First-principles data

Task: estimate the rev-vdW-DF2 result for the reaction Ta(CH3)3Cl2(g) + H2(g) → Ta(s) + 3 CH3(g) + 2 HCl(g) (remark: this method missed its lab check, putting depositions too far uphill).
Answer: ZPE-uncorrected reaction energy (electronic energies only) 6.50 eV, reaction free energy at 200 °C with each gas at 1 bar 4.21 eV, reaction free energy at 300 °C with each gas at 1 bar 3.79 eV and reaction free energy at 400 °C with each gas at 1 bar 3.38 eV

Task: estimate the r²SCAN+rVV10//rev-vdW-DF2 result for the reaction IrH(PF3)4(g) + 10 Al(CH3)2Cl(g) + 13 H2(g) → IrAl(s) + 5 Al(CH3)Cl2(g) + 4 AlF3(g) + 15 CH4(g) + 4 PH3(g) (remark: this method missed its lab check, putting depositions too far uphill).
Answer: ZPE-uncorrected reaction energy (electronic energies only) -18.55 eV, reaction free energy at 200 °C with each gas at 1 bar -19.32 eV, reaction free energy at 300 °C with each gas at 1 bar -19.72 eV and reaction free energy at 400 °C with each gas at 1 bar -20.05 eV